First-principles data

With ωB97X-D3(BJ), we obtain for the gas-phase oxygen transfer Rh(hfac)(CO)2 + N2O → RhO(hfac)(CO)2 + N2 (hfac: hexafluoroacetylacetonate) an entropy of activation along the spin-triplet route from free reactants at 298 K (1 bar standard state) of -133.9 J/(mol K) and a ΔE_ZPE (triplet TS minus separated reactants) of -9.7 kJ/mol.

Calculations on the gas-phase ligand exchange SiH2I2 + SiH2I2 → SiHI3 + SiH3I with ωB97X-D3(BJ) yield an activation entropy at 298 K and 1 bar relative to the separated reactants on the singlet surface of -173.3 J/(mol K) and a ZPE(TS) − ΣZPE(isolated reactants) for the singlet path of 0.6 kJ/mol.